Computed values

| compound | case | method | remark | adsorption energy, defined as E(adsorbate/surface) − E(surface) − E(free adsorbate) [eV] |
|---|---|---|---|---|
| AlF3 adsorbed on the α-cristobalite SiO2 (101) surface (4.9 single silanols nm⁻²) | coverage 0.61 per nm², intact | r²SCAN+rVV10 | this method missed its lab check; counts from the monomer, though the vapour can be largely dimers | -1.97 |